Simulation summary

[GLLB-SC] wurtzite zinc telluride: hole eff. mass (directional harmonic avg.) = 0.273 m₀; vs measured: ZnTe (zincblende, F-43m): hole mass 0.6 m_e